DFT results

Crystal	Case	Theory	Remark	Result
anatase TiO$_2$ co-doped with 1 La and 1 Sb on Ti sites per 16 formula units	energetically preferred among sampled configurations, mechanically free, P1 structure, axes a ≤ b of the anatase parent cell	PBEsol on r2SCAN+rVV10 geometries	not checked against measurements; functionals give different space groups	mean Born dynamical charge of titanium in the a direction 6.12 e; site-averaged b-axis Born effective charge of titanium 6.16 e; mean Born effective charge Z*$_{cc}$ of Ti 5.26 e; mean Born dynamical charge of antimony in the a direction 5.37 e; site-averaged b-axis Born effective charge of antimony 5.30 e; mean Born effective charge Z*$_{cc}$ of Sb 5.60 e
perovskite BaTiO$_3$ with 1 Ba replaced by Ca and 1 Ti by Zr in a supercell of 8 formula units	single quasirandom supercell, fully relaxed at zero pressure, R3m phase, pseudocubic lattice parameters a ≤ b ≤ c	PBEsol on r2SCAN+rVV10 geometries	not checked against measurements	mean Born dynamical charge of titanium in the a direction 6.01 e; site-averaged b-axis Born effective charge of titanium 6.01 e; mean Born effective charge Z*$_{cc}$ of Ti 6.01 e; mean Born dynamical charge of zirconium in the a direction 6.67 e; site-averaged b-axis Born effective charge of zirconium 6.67 e; mean Born effective charge Z*$_{cc}$ of Zr 6.67 e
rutile TiO$_2$ supercell (16 formula units) with 2 Al and 1 Mo substituting for Ti atoms	lowest in energy of the arrangements tried, relaxed to σ$_{ij}$ = 0, Cm space group, indexed on the ideal rutile cell with a ≤ b	PBEsol on r2SCAN+rVV10 geometries	not checked against measurements	mean Born dynamical charge of titanium in the a direction 5.88 e; site-averaged b-axis Born effective charge of titanium 5.88 e; mean Born effective charge Z*$_{cc}$ of Ti 7.37 e; mean Born dynamical charge of aluminum in the a direction 3.81 e; site-averaged b-axis Born effective charge of aluminum 3.81 e; mean Born effective charge Z*$_{cc}$ of Al 3.64 e